Computed values

Σ11 CSL boundary in Cu with a (332) boundary plane by PET-MAD (a learned potential, grain ang: 24, relaxed ang: 18) -> grain boundary formation energy 0.755 J/m2, excess volume 0.235 Å